- Si2N2O in Cmc21, Al on Si's site next to a vacancy of O, charge +1, C1 symmetry: HSE06 at r2SCAN's lattice average Al–N bond length over 3 bonds to the defect Al 1.753 Å